DFT results

PET-MAD-S 1.6 (machine-learned potential) predicts that Zn7S4Se3 [R3m] (R3m order with 29% unlike pairs) has an E_f of -0.95 eV per atom.

r2SCAN gives GeSi₂O₆ [#21] (+2.4% biaxial strain in the (100) plane) a unit-cell edge length a of 4.998 Å, a lattice parameter b of 9.232 Å, a unit-cell parameter c of 5.785 Å, a crystal density of 2.797 g cm⁻³, an average nearest-neighbour interatomic distance of 1.629 Å and a minimum first-shell distance around O of 1.611 Å.

PBEsol predicts that barium zirconium germanide (BaZrGe₂) [#31] (+2% uniaxial strain along [010]) has an average DOS within approximately ±0.2 eV of the Fermi level of 0.594 states/eV per atom, an elastic strain energy of 2.402 meV/atom and a σ_uniaxial (tensile > 0) of 1.653 GPa.

PBE predicts that ruthenium cobalt silicide (RuCoSi₄) [#166] has an average DOS within approximately ±0.2 eV of the Fermi level of 0.310 states/eV per atom.

PBEsol gives Fe₂CoPd intermetallic [#47] a unit-cell edge length a of 2.657 Å, a lattice parameter b of 3.405 Å, a unit-cell parameter c of 5.338 Å, a crystal density of 9.526 g cm⁻³ and an average nearest-neighbour interatomic distance of 2.488 Å.

PBE predicts that NbNiAl₂ intermetallic [#119] (+3% biaxial strain in the (001) plane) (remark: without LO-TO splitting) has a top zone-centre optical mode of 354 cm⁻¹.

LDA predicts that barium titanium vanadium sulfide (Ba₂TiVS₆) [#164] (+0.75% biaxial strain in the (11-20) plane) has a volume per atom of 20.8 Å³/atom.

HSEsol gives ordered Ta₀.₅Nb₀.₅P [#44] (+1.6% biaxial strain in the (001) plane) a calculated Eg of 0.00 eV.

BLYP gives calcium yttrium tantalum fluoride (Ca₂YTaF₁₂) [#21] (remark: doubtful) a CBM effective mass of 9.33 m0.

PBE predicts that ordered Sn₀.₇₅Si₀.₂₅C [#215] (+1.2% biaxial strain in the (001) plane) (remark: without LO-TO splitting) has a top zone-centre optical mode of 658 cm⁻¹.

PBE+D3(BJ) predicts that AlBNAs [P-6m2] has a volume per atom of 15.2 Å³/atom.

LDA predicts that hafnium vanadium oxide (HfVO₄) [#26] (-0.5% uniaxial strain along [001]) (remark: doubtful) has a spin polarisation in the vicinity of the Fermi level of 45.76 %.